First-principles data

[dielectric-dependent r²SCAN hybrid on r²SCAN geometries] cubic BAs [#216], 60° perfect dislocation, Burgers vector 1/2⟨110⟩, line along ⟨110⟩, glide plane (111), core structure: glide set, with a 5/7 ring and a single period, dipole array with cores 17 Å apart (remark: not checked against measurements; the cell has little or no gap, so it may not be converged; an electronic state is unsure): line energy (core and elastic parts, mean of the As and B cores) = 1.823 eV/Å
[HSE06 on r²SCAN geometries] cubic AlAs [#216], 60° perfect dislocation, Burgers vector 1/2⟨110⟩, line along ⟨110⟩, glide plane (111), core structure: glide set, with a 5/7 ring and a single period, dipole array with cores 20 Å apart (remark: not checked against measurements): line energy (core and elastic parts, mean of the Al and As cores) = 1.023 eV/Å
[HSE06 on r²SCAN geometries] Ge [Fd-3m], Frank partial of interstitial type, Burgers vector 1/3⟨111⟩, line along ⟨110⟩, fault plane (111), core structure: 5/7 ring, with every atom fourfold, dipole array with cores 20 Å apart (remark: not checked against measurements; the cell has little or no gap, so it may not be converged): line energy (core, elastic and stacking fault parts) = 0.957 eV/Å
[dielectric-dependent r²SCAN hybrid on r²SCAN geometries] cubic BN [#216], 30-degree Shockley partial, 1/6⟨112⟩(111) slip system, line along ⟨110⟩, most stable core structure found, dipole array with a core–core distance of 12 Å (remark: not checked against measurements; the cell has little or no gap, so it may not be converged; an electronic state is unsure): line energy (core, elastic and stacking fault parts, mean of the B and N cores) = 1.586 eV/Å